Calculated properties

Formula  Symmetry  Case  Method  Remark  Result
hydroxylated α-cristobalite SiO2(101) (single silanols, 4.9 OH/nm²)  -  gain peak (mostly the O-H stretch of OH bonded to Hf) in the infrared difference spectrum (after less before, reacting groups only, field normal to the surface, 20 cm-1 line width) of the step Hf-O-H* + AlMe3 → Hf-O-AlMe2* + CH4 (earlier: HfCl4 binds at O-H and loses Cl as HCl, then H2O replaces the grafted group's Cl with OH, releasing HCl (three times)), supercell cross-section 1.6 nm²  r2SCAN+rVV10  such values missed their lab check in r2SCAN+rVV10; the product may have lower forms  harmonic wavenumber 3863 cm-1
Si(001)-(2×1):H surface (termination intact outside the sites involved)  -  band of the symmetric Ge-H stretch of GeH3 bonded to Ge (one mode per cell) at the reacting site after the step Ge2H6(g) → Ge2H5* + H* (at the two atoms of one dimer (bare Si and bare Si)), supercell cross-section 2.4 nm²  rev-vdW-DF2  the product may have lower forms  harmonic wavenumber 2045 cm-1
bare a-InGaZnO4  -  gain peak (mostly the umbrella of CH3 bonded to Ga) in the infrared difference spectrum (after less before, reacting groups only, field normal to the surface, 20 cm-1 line width) of the step AlMe2* → AlMe* + Me* (earlier: AlMe3 monomer dissociates at its bond to Me), supercell cross-section 1.2 nm²  r2SCAN+rVV10  such values missed their lab check in r2SCAN+rVV10; one small patch, and a learned potential made the glass; the product may have lower forms  harmonic wavenumber 1225 cm-1
(0001) face of beta-Si3N4 carrying 6.0 NH2 sites and 6.0 NH sites per nm²  -  band of the bend of NH bonded to two Si (mixed with the bend of CH bonded to two C and Ru; 2 modes per cell) at the reacting site after the step N-H* + Ru(EtCp)(dmpd) → N-Ru(EtCp)* + Hdmpd (dmpd = 2,4-dimethylpentadienyl), supercell cross-section 1.5 nm²  r2SCAN+rVV10  such values missed their lab check in r2SCAN+rVV10; the product may have lower forms  harmonic wavenumber (intensity-weighted mean) 1212 cm-1
pristine Ir(111)  -  band of the Al-Cl stretch of Cl bonded to Al and Ir (one mode per cell) at the reacting site after the step AlCl3 → AlCl2* + Cl*, supercell cross-section 1.0 nm²  r2SCAN+rVV10  such values missed their lab check in r2SCAN+rVV10; the product may have lower forms  harmonic wavenumber 387 cm-1
HfO2  Pca21  N on O's site next to Sc on Hf's site, charge +1, at a 3-fold site of O, C1 symmetry, local vibrational mode: the only one, mainly a stretch of O-N  r2SCAN  its lab check passed, but had no case like this  harmonic wavenumber 945 cm-1; harmonic wavenumber (¹⁵N in place of ¹⁴N at the defect's N) 928 cm-1; harmonic wavenumber (¹⁸O in place of ¹⁶O at an O 1.41 Å from the defect's N) 921 cm-1